{"compound": "InAl₃SbAs₃", "space_group": "P3m1", "method": "TASK", "directional harmonic mean hole mass ⟨1/m_h*⟩⁻¹ [m_0]": 0.292}
{"compound": "NbMo₃CN", "space_group": "Imm2", "method": "SevenNet-0 (machine-learned potential)", "V/N [A^3/atom]": 12.9}